r2SCAN gives K2PO3F [Pnma] (+1.2% uniaxial strain along [100]) an energy relative to the unstrained cell of 0.211 meV/atom and a uniaxial stress, positive in tension of 0.579 GPa. PBEsol predicts that K2TaNbO6 [Pm] (-4.5% biaxial strain in the (001) plane, other dimensions held) has an energy relative to the unstrained cell of 85.76 meV/atom and a mean in-plane stress, positive in tension of -26.38 GPa. PBEsol predicts that CuInSn2P4 [I-4] (uniaxial strain ε = +2.4% along [001]) has an energy relative to the unstrained cell of 2.813 meV/atom and a uniaxial stress, positive in tension of 1.716 GPa. MACE-MPA-0 (machine-learned potential) predicts that CdHgAsI [R3m] (ε_biax = +0.75% in the (11-20) plane) has an energy relative to the unstrained cell of 0.589 meV/atom and a mean in-plane stress, positive in tension of 0.356 GPa. PBE gives PbSiGe6 [Amm2] (uniaxial strain ε = -1.6% along [010]) an energy relative to the unstrained cell of 1.891 meV/atom and a uniaxial stress, positive in tension of -1.484 GPa. PET-OMat-S (machine-learned potential) predicts that TiSi6C7 [R3m] (uniaxial strain ε = +0.75% along [0001]) has an energy relative to the unstrained cell of 0.843 meV/atom and a uniaxial stress, positive in tension of 3.274 GPa. PET-OMat-S (machine-learned potential) predicts that lanthanum diantimonide [Cmce] (ε_biax = -2.4% in the (001) plane) has an energy relative to the unstrained cell of 13.51 meV/atom and a mean in-plane stress, positive in tension of -3.161 GPa. LDA gives W2MoS6 [P3m1] (ε_biax = -1.5% in the (0001) plane) an energy relative to the unstrained cell of 7.922 meV/atom and a mean in-plane stress, positive in tension of -4.865 GPa. PET-MAD-S 1.6 (machine-learned potential) gives KY2AgO4 [C2/m] (ε_biax = -0.8% in the (010) plane) an energy relative to the unstrained cell of 1.176 meV/atom and a mean in-plane stress, positive in tension of -1.516 GPa. RPBE predicts that indium phosphide (ε_biax = -1.5% in the (001) plane) has an energy relative to the unstrained cell of 3.255 meV/atom and a mean in-plane stress, positive in tension of -1.284 GPa. PET-OMat-S (machine-learned potential) predicts that 33R-silicon carbide (uniaxial strain ε = -3% along [11-20]) has an energy relative to the unstrained cell of 14.19 meV/atom and a uniaxial stress, positive in tension of -14.79 GPa. PBE+D3(BJ) gives Pt3SSe5 [R3] (ε_biax = +1.5% in the (0001) plane) an energy relative to the unstrained cell of 5.359 meV/atom and a mean in-plane stress, positive in tension of 2.900 GPa. GFN1-xTB (tight binding) gives SnSi2Ge3 [Imm2] (uniaxial strain ε = -1% along [010]) an energy relative to the unstrained cell of 0.741 meV/atom and a uniaxial stress, positive in tension of -0.970 GPa. LDA predicts that boron arsenide [P63/mmc] (uniaxial strain ε = +1.5% along [11-20]) has an energy relative to the unstrained cell of 3.900 meV/atom and a uniaxial stress, positive in tension of 4.693 GPa. PET-OMAD-S (machine-learned potential) predicts that CuO [P42/mmc] (-1.5% uniaxial strain along [001]) has an energy relative to the unstrained cell of 1.484 meV/atom and a uniaxial stress, positive in tension of -2.949 GPa. LDA predicts that Ge3Si [P3m1] ((0001) plane strained biaxially by +1.5%, remaining dimensions unchanged) has an energy relative to the unstrained cell of 6.002 meV/atom and a mean in-plane stress, positive in tension of 2.915 GPa.